Simulation summary

PET-MAD-S 1.6 (machine-learned potential) predicts that alpha-ThSi2-type LaGe2 (I41/amd) (+1.5% uniaxial strain along [001]) has a V/N of 23.6 Å³ per atom.